Calculations on ZnIn2Se4 (space group I-4) with PBE (remark: doubtful) yield a static dielectric constant of 11.5.
With PBE, we obtain for Y3In2N5 (space group R-3m) a static dielectric constant of 45.1.
With PBEsol, we obtain for tetragonal ZrO$_{2}$ a static dielectric constant of 50.0. Experimentally, it has a static permittivity of 26 (tetragonal, ceramic, 298 K, at 100 kHz).
Calculations on C (space group Fd$\bar{3}$m) (at 2 GPa) with PBE yield a static dielectric constant of 5.8. In experiments on C (diamond, Fd-3m), the static permittivity is 5.5 (undoped).
Calculations on GaBP$_{2}$ (space group P$\bar{4}$m2) with PBE (remark: doubtful) yield a static dielectric constant of 11.9.
With PBEsol, we obtain for AlH3 (space group Pnnm) (+2% uniaxial strain along [100]) a static dielectric constant of 9.7.
Calculations on TiSiO$_{4}$ (space group Cmmm) with PBEsol (remark: doubtful) yield a static dielectric constant of 103.2. Experiment gives Ti0.5Si0.5O2 (alloy) a static permittivity of 23 (sol-gel film calcined at 600 C, 0.5 kHz to 13 MHz, approximate).
Calculations on AlAs (under uniaxial strain of -3% in the [111] direction) with PBEsol yield a static dielectric constant of 11.5. In the lab, unstrained AlAs (zincblende, F-43m) shows a static permittivity of 10.06.
With PBE, we obtain for monoclinic Li$_{2}$CO$_{3}$ (under biaxial strain of -2.25% in the (100) plane, other dimensions fixed) a static dielectric constant of 5.4. In the lab, unstrained Li2CO3 (C2/c) shows a static permittivity of 4.9 (291 K, at 0.2 MHz).
With PBEsol, we obtain for Mg$_{3}$ZnSe$_{4}$ (space group Cmmm) (remark: doubtful) a static dielectric constant of 28.6.
With PBEsol, we obtain for Al$_{2}$AsSb (space group Pmn2$_{1}$) (under uniaxial strain of -1.5% in the [010] direction) (remark: doubtful) a static dielectric constant of 12.8.
With PBEsol, we obtain for zinc blende CdS (space group F$\bar{4}$3m) (+1.5% (110) biaxial strain) (remark: doubtful) a static dielectric constant of 10.2. As measured, unstrained CdS (hexagonal, P63mc) has a static permittivity of 8.9 (single crystal).